DFT results

Calculations on a Cu atom occupying a Pt lattice site (Cu_Pt) (site 2 of 3) in Pt5Al [C2/m] (1/30 substitution) with r2SCAN yield a lattice constant a of 11.84 Å, a cell length b of 2.818 Å, a length of lattice vector c of 5.543 Å, a ⟨dNN⟩ (dopant site, 12-fold coordination) of 2.754 Å and a per-atom volume change ΔV/V0 of -0.493 %.
With r2SCAN, we obtain for boron at the zinc position (site 1 of 2) in orthorhombic ordered Hg0.25Zn0.75S [#31] (16.7% B doping) a lattice constant a of 8.003 Å, a cell length b of 6.454 Å, a length of lattice vector c of 6.223 Å, a ⟨dNN⟩ (dopant site, 4-fold coordination) of 1.954 Å and a per-atom volume change ΔV/V0 of -4.329 %.
Calculations on Mn2Fe [C2/m] with PBEsol yield a lattice constant a of 8.906 Å, a cell length b of 2.438 Å, a length of lattice vector c of 5.768 Å, a calculated density of 9.056 g cm⁻³, an average nearest-neighbor distance ⟨dNN⟩ of 2.383 Å and a lattice angle β of the conventional cell of 104.0 deg.
Calculations on a H atom occupying an O lattice site (H_O) (5-fold site) in dicalcium stannate [Pbam] (1/32 substitution) with r2SCAN yield a lattice constant a of 5.755 Å, a cell length b of 9.700 Å, a length of lattice vector c of 3.285 Å, a mean distance between the dopant and the closest atom of 2.011 Å and a per-atom volume change ΔV/V0 of 0.602 %.
With r2SCAN, we obtain for Pt3Ge [I4/mcm] a lattice constant a of 5.533 Å, a length of lattice vector c of 7.983 Å, a calculated density of 17.88 g cm⁻³, an average nearest-neighbor distance ⟨dNN⟩ of 2.564 Å and an average distance between Ge and its 12 nearest neighbours of 2.798 Å.
With r2SCAN, we obtain for Ga2Al3As2Sb3 [R3m] a lattice constant a of 4.225 Å and a length of lattice vector c of 51.73 Å.
With PBEsol, we obtain for a Hg atom occupying a Ga lattice site (Hg_Ga) (4-fold site) in Sr2Ni4Ga3Sn [C222] (1/9 substitution) a lattice constant a of 6.071 Å, a cell length b of 6.105 Å, a length of lattice vector c of 9.793 Å, a ⟨dNN⟩ (dopant site, 4-fold coordination) of 2.679 Å and a per-atom volume change ΔV/V0 of 1.175 %.
With r2SCAN, we obtain for La substituting for Ba (12-fold site) in Ba4Sc3O10 [I4/mmm] (1 in 8) a lattice constant a of 4.157 Å, a length of lattice vector c of 29.81 Å, a ⟨dNN⟩ (dopant site, 12-fold coordination) of 2.862 Å and a per-atom volume change ΔV/V0 of -1.473 %.
Calculations on a Na atom occupying a Fe lattice site (Na_Fe) in iron disilicide [P4/mmm] (dopant: Na, 12.5%) with r2SCAN yield a lattice constant a of 2.751 Å, a length of lattice vector c of 5.125 Å, a ⟨dNN⟩ (dopant site, 8-fold coordination) of 2.538 Å and a per-atom volume change ΔV/V0 of 5.741 %.
Calculations on Y2Sc2O [P4/mmm] with r2SCAN yield a lattice constant a of 5.095 Å and a length of lattice vector c of 4.221 Å.
Calculations on Re substituting for Cd in ilmenite CdSnO3 [R-3] (1 in 8) with r2SCAN yield a lattice constant a of 5.514 Å, a length of lattice vector c of 14.84 Å, a ⟨dNN⟩ (dopant site, 6-fold coordination) of 2.088 Å and a per-atom volume change ΔV/V0 of 0.187 %.
Calculations on a Hf atom occupying a Sr lattice site (Hf_Sr) (14-fold site) in Sr5Al6 [P-6m2] (1/20 substitution) with r2SCAN yield a lattice constant a of 5.779 Å, a length of lattice vector c of 10.79 Å, a ⟨dNN⟩ (dopant site, 14-fold coordination) of 3.291 Å and a per-atom volume change ΔV/V0 of -2.256 %.